Calculated properties

We ran ωB97M-V//ωB97X-D3(BJ) on gaseous RuI2(CO)3 (name: tricarbonyldiiodoruthenium) (remark: not checked against measurements; includes a large, rough spin-orbit shift) and found that its vertical IE is 8.52 eV.